DFT results

monoclinic Li2CdGeS2Se2 in C2 was studied in HSE06, where its mean electron effective mass equals 0.23 electron masses.